{"formula": "monoclinic AcGaSe2", "sg": "P21/m, No. 11", "xc": "r²SCAN+rVV10", "electron mass (at 14° from the normal to the bc plane) [m_e]": 0.40, "electron mass (at 14° from c) [m_e]": 0.43, "electron mass (along b) [m_e]": 0.72}